Computed values

When SrSiAs2(110) (space group I-42d, No. 122) (12.6 Å thick layer) is calculated with r2SCAN, the electron affinity χ is 3.00 eV.
We ran r2SCAN+rVV10 on an isolated sheet of GeSb2Te4 (GST-124) (space group R3m, No. 160) (1 layer thick) (remark: doubtful) and found that its electron affinity χ is 4.72 eV.